Simulation summary

formula, space group, system, functional, energy of CH4's fragments side by side in RPBE [eV]
MgNiGe, Pnma, (101) slab, RPBE, 0.50